First-principles data

| Formula | Space group | System | Method | Remark | Result |
|---|---|---|---|---|---|
| GaAl₅S₆ | #8 | - | rev-vdW-DF2 | - | hole mass (harmonic mean over directions) 1.037 m_e; energy of mixing from GaS and AlS in the C2/m structure -2.873 meV/atom |
| FeTi₃S₆ | #163 | neutral antisite Fe on the Ti sublattice (site 1 of 2), 40-atom cell, from the pure elements | MACE-MPA-0 (machine-learned potential) | - | formation energy 2.42 eV |
| ordered Ta₀.₃₇₅Nb₀.₆₂₅ | #229 | - | HSE12+SOC | - | density of states within about 0.4 eV of the Fermi level 1.074 states/eV per atom |
| CuCo₆ | #12 | - | MEAM (force field) | without LO-TO splitting | highest zone-center phonon 278 cm⁻¹ |
| Na₂KPO₃S | #8 | Sb atom occupying a S lattice site, 1 in 4 | TASK | - | net spin moment of the cell 1 μB; largest spin moment on one atom 0.359 μB |
| Bi₂CoLa₄ | #65 | - | vdW-DF-cx | - | volume 29.7 Å³ per atom |
| NbZr₆C₇ | #166 | Hf atom occupying a Zr lattice site (site 1 of 3), 1 in 18 | PBEsol | - | density of states within about 0.4 eV of the Fermi level 0.219 states/eV per atom |
| TiZr₂GeO₈ | #65 | N atom occupying an O lattice site (next to 1 Ge and 2 Zr), 1 in 32 | r2SCAN+D3(BJ) | - | net spin moment of the cell 1 μB; largest spin moment on one atom 0.660 μB |
| Lu₂SrBa₂O₅Te | #139 | - | HSE06 | - | energy of mixing from Sr3Lu2O5Te and Ba3Lu2O5Te in the P4/mmm structure -16.60 meV/atom |
| La6BiSb3Te2 | P-1 | - | r2SCAN | - | lattice constant a 4.636 Å; lattice constant b 9.275 Å; lattice constant c 10.37 Å |
| Hf2PdNi3Al2 | P3m1 | neutral Pd interstitial, 32-atom cell | HSE06 | - | density of states within about 0.4 eV of the Fermi level 0.397 states/eV per atom |
| Zn₃Au₂Sc₂ | - | thin film exposing the (100) face, about 9 Å thick (on the ordered crystal's own axes), with Cu for the outermost Au | HISS | - | calculated band gap 0.00 eV |